First-principles data

formula & space group & case & method & electronic DOS in a window of about ±0.2 eV centered on the Fermi energy [states/eV per atom] \\
\hline
NbW2 & Fmmm & (010) surface, 11.4 Å film & PBE+SOC & 0.785 \\
aluminium (Al) & Fm$\bar{3}$m & (111) face, 14.0 Å thick film & DFT (r2SCAN) & 0.424 \\